r²SCAN with independent particles and HSE06's gap gives wurtzite GaAs (space group P6₃mc) (gap: HSE06, wavelength: 589, thickness: 500) a spread of the onset of absorption between polarisations of 0.17 eV, an absorption coefficient at 589 nm of 4.16 per μm, a limiting solar efficiency of a film 500 nm thick of 29.3 % and an electronic permittivity by independent particles of 10.26. As measured, GaAs (cubic, F-43m) has an electronic permittivity of 10.9. r²SCAN gives WOs5Al7 (space group I4mm) a density of 12.19 g/cm³, an energy above competing phases of 50 meV/atom, a cohesive energy of 6.15 eV/atom and a states at Fermi level of 0.21 per eV per atom. r²SCAN+rVV10 gives Sr4Au7 (space group P2/m) a formation energy of -0.7 eV per atom. r²SCAN predicts that CaTmAu₂ (space group Fm3̄m) has a shear modulus of 28 GPa and a Young's modulus of 77 GPa. r²SCAN predicts that Sc₂Ti₃Ge₃ (space group P6₃/mcm) has a shear modulus of 77 GPa and a Young's modulus of 189 GPa. r²SCAN+U gives Bi₂Mg₈O₁₁ (space group P1̄) a bulk modulus of 100 GPa. r²SCAN predicts that MgTi₃N (space group Pm3̄m) has a formation energy of -0.8 eV per atom. r²SCAN gives IrOsSbTeSeS (space group Pc) a calculated band gap of 0.4 eV. r²SCAN gives a gamma-TiCu(110) slab (space group P4/nmm) a work function of 4.5 eV. r²SCAN gives K₂Sn₂O₃ (space group I2₁3) a formation energy of -1.6 eV per atom. HSE06 predicts that Ba₆Ge₂O (space group P2₁/c) has a calculated band gap of 0.3 eV. r²SCAN+U predicts that Sr₆ZnFe₂WO₁₄ (space group C2) has a bulk modulus of 132 GPa. r²SCAN gives Mn₄AlB₅ (space group Pmmm) a shear modulus of 129 GPa and a Young's modulus of 305 GPa. HSE06 gives NaGeSi2As3 (space group C2/m) a calculated band gap of 1.5 eV. r²SCAN gives Pt₂Nb₁₄N₁₃ (space group P3m1) a volume of 12 Å³ per atom. r²SCAN+D4 gives a GeSbBr(0001) slab (space group P3̄m1) an ionization energy of 6.0 eV. r²SCAN gives a NaCaBiMoO₆(100) slab (space group P2₁) a surface energy of 0.3 J/m². HSE06 gives Ba4GeTe2 (space group Pbam) a calculated band gap of 0.7 eV. G0W0@r²SCAN gives HgSb₂O₆ (space group P3̄1m) (start: r²SCAN) a least direct gap by G0W0 from r2SCAN of 3.27 eV and an excess of the least direct gap over the band gap by G0W0 from r2SCAN of 0.73 eV. r²SCAN predicts that In2GaAlO6 (space group P-1) has a formation energy of -2.3 eV per atom. r²SCAN gives a neutral Nb vacancy in CaYMnNbO₆ (space group Pc) a change of the net moment by a vacancy of 1 μB. r²SCAN predicts that SrPa₂O₆ (space group I4/mmm) has a formation energy of -3.8 eV per atom. r²SCAN+rVV10 gives PdPt3Sn4S4 (space group P1) a shear modulus of 65 GPa and a Young's modulus of 166 GPa. r²SCAN gives Sm4IrGa12 (space group Im-3m) a bulk modulus of 89 GPa.